Computed values

Q: What does MACE-MPA-0+D3(BJ) (machine-learned potential) give for alpha-quartz BeF₂ (P3₁21) (+1.5% (0001) biaxial strain)?
A: The lowest Γ-point phonon frequency excluding acoustic modes (imaginary reported as negative) is 87.23 cm-1.